Calculated properties

Formula, Space group, Case, Method, Remark, Result
amorphous InGaZnO4 (cooled at 3 K/ps), -, "In atom (bonded to 5 O; to 6 O without the defect; 2.61 Å from the defect) at an O vacancy holding one H (charge +1; as H on metal; the missing O was bonded to 1 In, 1 Ga and 2 Zn; nearest metals Ga at 1.9 Å, Zn at 2.1 Å, Zn at 2.5 Å, In at 2.6 Å and Ga at 3.5 Å)", r2SCAN, "not checked against measurements; a learned potential made the glass; without the cell's charged background, about 0.2 eV higher per unit of positive charge; with the core hole its sign may differ", initial-state chemical shift of the In 1s binding energy from its mean in the defect-free film 0.86 eV; initial-state ΔBE(In 1s) vs. the same atom without the defect 0.31 eV
the reaction AlH(CH3)2* + TiF4* → AlH(CH3)2F* + TiF3* on Al-terminated γ-TiAl(110), -, -, RPBE//rev-vdW-DF2, this method puts whole depositions too far uphill; may include the slab's own magnetism, ΔE_rxn (species adsorbed separately) 0.19 eV
gaseous GeCl(NMe2)2, -, name: chlorobis(dimethylamido)germanium, ωB97M-V//ωB97X-D3(BJ), -, "ΔE_relax (anion, neutral geometry → anion geometry) -0.78 eV"
amorphous Ga-Zn oxide (Ga:Zn = 1:2), -, "Ga atom (bonded to 4 O; 3.89 Å from the defect) at interstitial H (charge -1; as H on metal; nearest metals Zn at 1.6 Å, Zn at 1.7 Å, Zn at 2.9 Å, Ga at 3.0 Å and Zn at 3.2 Å)", HSE06 on r2SCAN geometries, such values missed their lab check; a learned potential made the glass; usually not the lowest form at this charge, ⁷¹Ga quadrupolar coupling constant C_Q -10.4 MHz
"model SiOCH: methylated a-SiO2, 2.8 Si-CH3 nm⁻², 1.4 OH nm⁻²", -, "full inhibitor layer of 1,3-diisopropylimidazol-2-ylidene (bound by IiPr + H* → C9H17N2*), 1.45 nm² cell, 0.7 molecules per nm²", r2SCAN+rVV10, one more molecule would fit; one patch of a glass that a learned potential made; the slab may have a lower form, slab HOMO energy vs. vacuum -5.28 eV; slab CBM position on the absolute (vacuum) energy scale -0.88 eV
Al3Li in amorphous form, -, melt-quenched, PBEsol, a learned potential made the glass, d_min(Li–Li) 2.54 Å; shortest Li–Al distance 2.58 Å; d_min(Al–Al) 2.58 Å
gaseous TaMe2⁻, -, "triplet, anion of: dimethyltantalum", B2GP-PLYP-D3(BJ)//ωB97X-D3(BJ), "the singlet is spin-contaminated, so the true gap is probably about twice this; a ground state's spin is unsure; spin-contaminated", electronic energy difference (singlet minus triplet) 0.13 eV
0.25 ML O(hcp)/Ru(0001)-(2×2), -, "O atom (bonded to C and Hf; one of 2 alike) of intact adsorbed Hf(OMe)4, coverage 0.99 per nm²", RPBE ΔSCF on r2SCAN+rVV10 geometries, not checked against measurements, "core-level O 1s binding-energy shift (relative to O bonded to C and Hf in gaseous Hf(OMe)4, after adding the adsorbate-free surface's work function) -0.67 eV"
amorphous In-Ga-Zn oxide (In:Ga:Zn = 2:2:1), -, "In atom (bonded to 6 O; 2.70 Å from the defect) at interstitial H (charge +1; as a hydroxyl; nearest metals Zn at 2.4 Å, Zn at 2.6 Å, In at 2.7 Å, In at 2.7 Å and In at 2.8 Å)", HSE06 on r2SCAN geometries, "such values missed their lab check, which had only other elements; a learned potential made the glass", C_Q(¹¹⁵In) -159 MHz
"aqueous wet-etch step in which water, with help from H3PO4, breaks the Si-O bond of the low-k OSG model Si(CH3)(OH)2-OSi(OH)3", -, "3 further explicit waters, etchant at 1 mol/L, direct path with no adduct", ωB97M-V/SMD//B3LYP-D4, this method missed its lab check, "effective activation Gibbs energy at 25 °C (maximum rise above the lowest preceding minimum, reactants included) 85.7 kJ/mol; base-10 logarithm of the per-bond Eyring rate in s⁻¹ at 25 °C and an etchant concentration of 1 mol L⁻¹ -2.2; base-10 logarithm of the second-order rate constant per bond in L/(mol·s) from the Eyring equation at 25 °C and infinite dilution -2.2"
reaction Ti(N(CH3)2)2(NH3)(Cp)* → Ti(N(CH3)2)2(NH2)(Cp)* + H* on N/Ti-terminated TiN(100), -, -, harmonic transition-state theory on rev-vdW-DF2, "this method missed its lab check on barriers; the barrier may be too low, as DFT didn't follow the whole path", "log10 of the forward rate constant in s⁻¹ at 200 °C 3.4; log10 of the forward rate constant in s⁻¹ at 300 °C 4.9; log10 of the forward rate constant in s⁻¹ at 400 °C 5.9; log₁₀(k_−1/s⁻¹), reverse step, per site with θ = 1 for each reacting adsorbate, T = 300 °C 1.2"
scandium trialuminide, "Pm-3m, no. 221", "(100) facet, outer planes as cut: AlSc/Al2/AlSc/Al2 at depths of 0.0/2.0/4.1/6.1 Å", r2SCAN+rVV10//rev-vdW-DF2, not checked against measurements, workfunction 3.81 eV
Σ35 (513)[11-2] symmetric tilt grain boundary in fcc Al, -, -, r2SCAN + Landauer transport, this method missed its lab check, resistance–area product (RA) 0.346 fΩ m²; mean reflection coefficient for electrons 32.7 %; specific Landauer conductance (per unit area) 0.9434 ×10¹⁵ S/m²
oxygen vacancy near the a-HfO2/a-In3GaZn2O8 interface, -, "2.0 Å into the amorphous HfO2 from interface 1, total charge +1, reaction: H in the O vacancy → the vacancy + H on a nearby anion", HSE06, one path at one site in one model; the products have a lower arrangement; not checked against measurements, "E_a,rev 0.45 eV; reaction energy ΔE_r (E_FS − E_IS) 1.47 eV"
short-circuited TiN(111)/Hf0.5Zr0.5O2(001)/TiN(111) capacitor with a polar Pca2_1 film and Ti-terminated electrodes, -, "8 cation planes thick, ordered alloy, rock-salt TiN strained to fit the film, abrupt single-domain model, polarization counted from cubic fluorite, with 1/6 O added for each outermost cation at its top interface, at the top electrode", TASK on r2SCAN+rVV10 geometries, the same calculation in r2SCAN+rVV10 missed its lab check; sensitive to spin; includes any change in the interface's bonding, change in electron Schottky barrier height on polarization reversal (P away from minus toward the electrode) -0.01 eV
rutile titanium dioxide, -, "Cu dopant on a Ti site, charge -1, spin 1, about D2h symmetry, nucleus: Cu with 6 O at 1.99 Å, part of the defect and with the most spin", DD-PBE0 on HSE06 geometries, not checked against measurements, e²Qq/h for ⁶³Cu -16.4 MHz